Calculated properties

LDA predicts that the (11-20) surface plane of CV2 in P-3m1, No. 164 (film 7.2 angstroms in thickness) has a total magnetic moment per atom of 0.14 Bohr magnetons per atom.
vdW-DF predicts that the (0001) surface plane of Ni2Co in P-3m1, No. 164 (film 12.0 angstroms in thickness) has a total magnetic moment per atom of 1.00 Bohr magnetons per atom.
LDA predicts that a thin (110)-oriented layer of TiAl (titanium aluminide) (approx. thickness: 8 Å, orientation: {100} (parent cubic basis), substitution: Hg for outermost Al) has a total magnetic moment per atom of 0.00 Bohr magnetons per atom.
r²SCAN predicts that TiPS3 in R-3, No. 148 (remark: doubtful) has a total magnetic moment per atom of 0.20 Bohr magnetons per atom.
GGA-PBEsol gives D019 GaFe3 a total magnetic moment per atom of 1.59 Bohr magnetons per atom.
GGA-PBE predicts that B2 FeCo in Pm-3m, No. 221 has a total magnetic moment per atom of 2.28 Bohr magnetons per atom. Measurements on it find a saturation moment per atom of 2.5 μB (ordered CsCl type, 298 K, atomically ordered, approximate value).
r2SCAN+D3(BJ) predicts that MnBi2Te4 in R-3m has a total magnetic moment per atom of 0.71 Bohr magnetons per atom.
HSE06 predicts that VNbO4 in Cmmm, No. 65 has a total magnetic moment per atom of 0.33 Bohr magnetons per atom.
optB86b-vdW predicts that a thin (001)-oriented layer of MgO (magnesia) (about 10 Å thick, with nickel in place of the outermost magnesium) has a total magnetic moment per atom of 0.33 Bohr magnetons per atom.
LDA gives Ta2TiHfO8 in I4/mmm, No. 139 a total magnetic moment per atom of 0.15 Bohr magnetons per atom.
LDA predicts that Fe3TiN in Pm-3m, No. 221 has a total magnetic moment per atom of 0.10 Bohr magnetons per atom.
r²SCAN predicts that a freestanding sheet of SnVSe4 in P2/m, No. 10 (2-layer) (remark: doubtful) has a total magnetic moment per atom of 0.16 Bohr magnetons per atom.
WC gives the (001) surface plane of Co (cobalt) in Fm-3m, No. 225 (film 6.9 angstroms in thickness) a total magnetic moment per atom of 1.70 Bohr magnetons per atom.
WC gives a freestanding sheet of PtMnSeS3 a total magnetic moment per atom of 0.50 Bohr magnetons per atom.
GGA-PBE gives the (110) surface plane of CuNiRu in I4mm, No. 107 (film 7.3 angstroms in thickness) a total magnetic moment per atom of 0.32 Bohr magnetons per atom.
GGA-PBEsol predicts that RuCaBaO4 in I4mm, No. 107 has a total magnetic moment per atom of 0.09 Bohr magnetons per atom.
LDA predicts that the (100) surface plane of MnBaGe in P4/nmm, No. 129 (film 3.9 angstroms in thickness) (remark: doubtful: this method may have relaxed the cell to another structure than the given one) has a total magnetic moment per atom of 0.81 Bohr magnetons per atom.
LDA predicts that CoI2 in P-3m1 has a total magnetic moment per atom of 0.43 Bohr magnetons per atom.
LDA predicts that orthorhombic manganese phosphide in Pnma, No. 62 has a total magnetic moment per atom of 0.72 Bohr magnetons per atom. Experiment gives it a saturation moment per atom of 0.645 μB (MnP type, in a saturating field, ferromagnetic state; metamagnetic below 50 K).
PBE+D3(BJ) predicts that a freestanding sheet of VAlSe2S2 in Pm, No. 6 (1L nanosheet) has a total magnetic moment per atom of 0.06 Bohr magnetons per atom.
GGA-PBE gives the (11-20) surface plane of NiAs-type chromium antimonide (film 8.0 angstroms in thickness) a total magnetic moment per atom of 1.50 Bohr magnetons per atom.
GGA-PBE gives 2H-BaCoO3 in P63/mmc a total magnetic moment per atom of 0.20 Bohr magnetons per atom.
GGA-PBEsol gives a thin (0001)-oriented layer of NiIr2 (parent-cubic {111} orientation, with a thickness of about 13 Å) a total magnetic moment per atom of 0.23 Bohr magnetons per atom.
WC gives ZnCo in P63/mmc, No. 194 a total magnetic moment per atom of 0.68 Bohr magnetons per atom.
GGA-PBEsol predicts that the (110) surface plane of NiCoSi in F-43m, No. 216 (film 9.5 angstroms in thickness) has a total magnetic moment per atom of 0.50 Bohr magnetons per atom.
GGA-PBEsol predicts that SnMn3 in P63/mmc, No. 194 has a total magnetic moment per atom of 1.25 Bohr magnetons per atom.
GGA-PBE predicts that the (10-11) surface plane of Au2Ni3 in R-3m, No. 166 (film 9.4 angstroms in thickness) has a total magnetic moment per atom of 0.35 Bohr magnetons per atom.
GGA-PBE gives the (001) surface plane of NiO (nickel(II) oxide) in Fm-3m, No. 225 (film 6.3 angstroms in thickness) (remark: not the ground state) a total magnetic moment per atom of 0.78 Bohr magnetons per atom.
GGA-PBEsol gives the (001) surface of FeB in Cmcm (5.9 Å film) a total magnetic moment per atom of 0.71 Bohr magnetons per atom.
PBE+D3(BJ) predicts that SnVS4 in P2/m, No. 10 has a total magnetic moment per atom of 0.12 Bohr magnetons per atom.
GGA-PBEsol gives a thin (0001)-oriented layer of Fe (iron) (about 10 Å thick, with cobalt in place of the outermost iron) (remark: doubtful) a total magnetic moment per atom of 0.71 Bohr magnetons per atom.
r2SCAN+rVV10 predicts that CuAl2-type diiron boride has a total magnetic moment per atom of 1.48 Bohr magnetons per atom. Experimentally, Fe2B (I4/mcm) has a saturation moment per atom of 1.28 μB (Al2Cu type, bulk magnetic measurements).